Calculated properties

| crystal | symmetry | case | functional | remark | result |
|---|---|---|---|---|---|
| tetragonal CuMnTe₂ | P4̄m2 | - | LAK | - | density of electronic states g(E) within roughly 0.4 eV on either side of the Fermi level 0.436 states/eV per atom; spin polarization near the Fermi level 69.54 %; highest spin moment of any atom 4.224 μB |
| Ru3Ir2Ni | P3m1 | - | DFT (PBEsol) | - | volume 13.2 Å3/atom |
| tetragonal YRh₂B₂C | I4/mmm | (100) face, t_film = 7.5 Å | SCAN+rVV10 | doubtful: it includes the strain energy of another functional's geometry | surface energy σ 2.27 J m-2 |
| Ti2Si3 | Fmmm | As substituting for Si (site 1 of 2), 1 in 18 | DFT (PBEsol) | - | density of electronic states g(E) within roughly 0.4 eV on either side of the Fermi level 0.372 states/eV per atom |
| cubic MgLaRh₄ | F4̄3m | Rh_La[0], 24-atom simulation cell | DFT (r2SCAN) | - | avg. 1NN radial relaxation around the defect (+ outward, − inward) -0.182 Å; maximum change in position of a host atom 0.367 Å |
| orthorhombic Cd₃Zn₂S₅ | Imm2 | - | DFT (PBEsol) | - | volume 22.3 Å3/atom |
| tetragonal MnGaGe | P4/nmm | In_Ga, 1 of 8 replaced | HISS | - | density of electronic states g(E) within roughly 0.4 eV on either side of the Fermi level 0.249 states/eV per atom; spin polarization near the Fermi level 5.88 %; net μ_spin per cell 33.04 μB; highest spin moment of any atom 4.331 μB |
| tetragonal Sc₂RuZn₄ | P4/nmm | Cu_Zn, 1 of 16 replaced | SevenNet-0 (machine-learned potential) | - | ΔE_sub 0.17 eV |